We ran PBEsol on Y7LaSr8Te4S12 (space group R3m) and found that its magnetization M is 0.00 Bohr magnetons per atom.
When pentavanadium trisilicide (space group P6_3/mcm) is calculated with r2SCAN (remark: the magnetic order is undecided), the magnetization M is 0.24 Bohr magnetons per atom.
When Sn3TeS6 (space group C2) is calculated with vdW-DF3-opt2, the magnetization M is 0.00 Bohr magnetons per atom.
When Hf2Mg3N4 (space group R-3m) is calculated with PBEsol, the magnetization M is 0.00 Bohr magnetons per atom.
When TlSiTe3 (space group R-3) is calculated with r2SCAN, the magnetization M is 0.00 Bohr magnetons per atom.
We ran r2SCAN on YBa4N3 (space group R-3m) and found that its magnetization M is 0.00 Bohr magnetons per atom.
When calcite-type AlBO3 (space group R-3c) is calculated with HSE06, the magnetization M is 0.00 Bohr magnetons per atom.
We ran r2SCAN on VNbTe2Cl6O2F8 (space group Pm) and found that its magnetization M is 0.00 Bohr magnetons per atom.
We ran r2SCAN on Ho2AgIn3 (space group P3m1) (remark: 4f moments left out) and found that its magnetization M is 0.00 Bohr magnetons per atom.
When Al5Mg7La (space group Imm2) is calculated with r2SCAN, the magnetization M is 0.00 Bohr magnetons per atom.
When LuCdF5 (space group P21/c) is calculated with PBE0, the magnetization M is 0.00 Bohr magnetons per atom.
We ran r²SCAN+rVV10 on Ni20Sm6As13 (space group P-6) (remark: 4f moments left out) and found that its magnetization M is 0.00 Bohr magnetons per atom.
When La10Se9S10 (space group P-4) is calculated with r2SCAN, the magnetization M is 0.00 Bohr magnetons per atom.
When Al2Co4MnSc (space group I4_1/amd) is calculated with r2SCAN, the magnetization M is 0.00 Bohr magnetons per atom.
We ran r²SCAN+rVV10 on Cd8SbAsP2I4 (space group C2) and found that its magnetization M is 0.00 Bohr magnetons per atom.
We ran r²SCAN+U on NiKO2 (space group P-1) and found that its magnetization M is 0.00 Bohr magnetons per atom.
When TaNb3C4 (space group Pm-3m) is calculated with r2SCAN, the magnetization M is 0.00 Bohr magnetons per atom.
When Nb7Zr (space group Im-3m) is calculated with r2SCAN, the magnetization M is 0.00 Bohr magnetons per atom.
We ran r²SCAN+U on PbHfV2O8 (space group P-1) and found that its magnetization M is 0.00 Bohr magnetons per atom.
When Al4InAgTe8 (space group C2) is calculated with r²SCAN+rVV10, the magnetization M is 0.00 Bohr magnetons per atom.
We ran r²SCAN0 on ScY3O6 (space group R-3) and found that its magnetization M is 0.00 Bohr magnetons per atom.
When Ni2CaSrH6 (space group Amm2) is calculated with r2SCAN, the magnetization M is 0.00 Bohr magnetons per atom.
We ran r²SCAN+U+rVV10 on NiMg3O4 (space group I4/mmm) and found that its magnetization M is 0.00 Bohr magnetons per atom.
We ran HSE06+D3 on CuH (space group F-43m) and found that its magnetization M is 0.00 Bohr magnetons per atom.